Calculated properties

Calculations on In2Ga4P3As3 (Cm) with DFT-PBE yield a mixing energy relative to In2PAs and Ga2PAs in the Cm structure of 16.95 meV atom⁻¹.